Calculated properties

compound & symmetry & method & shear elastic modulus [GPa] & Young's modulus [GPa] \\
\hline
K2VS2F & P2/m & r²SCAN & 6 & 16 \\
ZnMoO4 & P2/c & r²SCAN & 38 & 104 \\
LiMg2GaSe4 & Pmn21 & r2SCAN+rVV10 & 17 & 46 \\
Pd4SbAs & Cmc21 & r2SCAN+rVV10 & 37 & 103 \\
monoclinic NiO6Si2Zn & #15 & r2SCAN+U & 63 & 158 \\
monoclinic CrF5Mn & #15 & r2SCAN+U & 37 & 96 \\
monoclinic N3SrW & #14 & r2SCAN+rVV10 & 30 & 76 \\
hexagonal C3InZr4 & #194 & r²SCAN & 115 & 279 \\
tetragonal InSn3 & #139 & r²SCAN & 9 & 25 \\
tetragonal Cd2CuGaTe4 & #121 & r²SCAN & 19 & 50 \\
Ta4CN3 & Pm-3m & r²SCAN & 158 & 412 \\
monoclinic CuNbTe2 & #11 & r²SCAN & 40 & 101 \\
L10 MnGa & P4/mmm & r²SCAN & 67 & 165 \\
Nb2MoOs & F-43m & r²SCAN & 122 & 317 \\
monoclinic La2N3W & #15 & r²SCAN & 74 & 191 \\
tetragonal AgCuGeHgTe4 & #82 & r2SCAN+rVV10 & 17 & 47 \\
Zr3SnO8 & Fmm2 & r2SCAN+rVV10 & 64 & 174 \\
tetragonal Mo3N4Ta3 & #99 & r2SCAN+rVV10 & 185 & 469 \\
CuGa5S8 & C2 & r²SCAN & 32 & 80 \\
monoclinic Ge3Mn2O8 & #12 & r2SCAN+U & 57 & 153 \\
orthorhombic N2V3 & #31 & r²SCAN & 169 & 405 \\
O-phase AlNbTi2 & - & r²SCAN & 62 & 162 \\
Sc3GaN & Pm-3m & r²SCAN & 95 & 225 \\
Cd3ZnS4 & I-42m & r²SCAN & 21 & 56 \\
tetragonal Ag2BiCuTe4 & #121 & r2SCAN+rVV10 & 7 & 21 \\
wurtz-stannite CdLi2S4Sn & - & r2SCAN+rVV10 & 16 & 42 \\
monoclinic Mg2N3Nb & #14 & r²SCAN & 133 & 316 \\
trigonal As3Se2Te & #164 & r2SCAN+rVV10 & 25 & 62 \\
MoFeB & Pnma & r²SCAN & 166 & 412 \\
HfCuSn & P63mc & r²SCAN & 66 & 167 \\
trigonal BaCoO6Te & #149 & r2SCAN+U & 46 & 120 \\
orthorhombic As2GaK2Na & #72 & r²SCAN & 15 & 38 \\